Calculated properties

| crystal | space group | method | K0 [GPa] |
|---|---|---|---|
| TiTaWMo | Pm | EAM (force field) | 199 |
| Al4AsSb3 | R3m | HSE06 | 60 |
| MgPtPdSn | F-43m | HSE06 | 136 |
| BeAg2SnSe4 | I-42m | PBEsol | 59 |
| RhAgCu4 | P4/mmm | PBEsol | 170 |
| Sn2Te5 | C2/m | PBEsol | 18 |
| RuCuAl6 | Fm-3m | LDA | 135 |
| Nb5Pt3 | Cmmm | PBEsol | 230 |
| MgY3N | Pm-3m | r²SCAN | 76 |
| BaIrBr6 | R-3m | PBEsol | 25 |
| ScAsO4 (scandium arsenate) | Cmmm | PBEsol | 196 |
| Ta5Pt | C2/m | HSE06 | 229 |
| GaAlNP | P3m1 | PET-OMat-S (machine-learned potential) | 98 |
| ordered Ba1.5Sr0.5PtI | Pm | PET-MAD-S 1.6 (machine-learned potential) | 29 |
| GaB4P4Sb | I-4 | PET-OMat-S (machine-learned potential) | 122 |
| CoPtGe2Si2 | R-3m | PET-OMat-S (machine-learned potential) | 128 |
| PdBi2 | Pa-3 | PBEsol | 85 |
| ScSb2S4Br | C2/m | PET-MAD-S 1.6 (machine-learned potential) | 33 |
| YPtInAl4 | P4/mmm | PBEsol | 97 |
| ScPdGaAl4 | P4/mmm | PBEsol | 101 |
| SrPdP | I4_1md | MACE-MPA-0 (machine-learned potential) | 72 |
| Sc2Se3 (scandium(III) selenide) | Immm | PET-OMAD-S (machine-learned potential) | 53 |
| CaPd2Sn | R-3m | PBEsol | 50 |
| TaSi5Mo2Ru4 | I4/mmm | PBEsol | 261 |